Formula  Symmetry  Method  Remark  Formation energy [eV per atom]
FeTi5  P4/mmm  AM05  -  -0.12
Mg2Zn3O5  R3m  r²SCAN  -  -2.11
ClHORb2  P2_1/m  HSE06  -  -1.62
Al5Mo  R-3c  PBEsol  -  -0.24
Mo2S8TiW  P-6m2  vdW-DF2  -  -1.01
Mg3HgZn2Te6  P3m1  PBEsol  -  -0.55
F6GaNaSn  P312  HSE06  doubtful: it includes the strain energy of another functional's geometry  -2.64
MgAu2F8  C2/m  r2SCAN+rVV10+SOC  -  -1.93
Zr2CoRh  P4/mmm  LDA  doubtful: it includes the strain energy of another functional's geometry  -0.51
IrSiY2  Amm2  rev-vdW-DF2  -  -0.86
Zr2TaNbGe2  P-4m2  rev-vdW-DF2  -  -0.62
YAgOSe  P4/nmm  PBEsol  -  -2.01